DFT results

[r2SCAN+D3(BJ)] IrSrSi(001) surface [P2_13, #198], film 12.9 angstroms in thickness: electronic density of states near the Fermi level (within about 0.2 eV) = 0.474 states/eV per atom
[r2SCAN] Ag5Pd2 [P-1, #2]: length of lattice vector a = 4.922 Å, b = 6.811 Å, lattice parameter c = 7.415 Å
[PBE0] BiPbO2F [P2_1/m, #11], In at the Pb position, site fraction 1/6 (remark: doubtful): theoretical largest Eg near the Fermi energy = 1.921 eV
[PET-OMat-S (machine-learned potential)] AuSrP(11-20) surface [P-6m2, #187], film 4.3 angstroms in thickness: surface energy σ = 0.71 J/m2